We ran PBE on LaGdO₂S in P3m1, no. 156 (uniaxial strain ε = +3% along [11-20]) and found that its mean transverse strain is -0.896 %.

When In₆PAs₄Sb in R3, no. 146 (uniaxial strain ε = -1% along [1-100]) is calculated with PBE, the mean transverse strain is 0.280 %.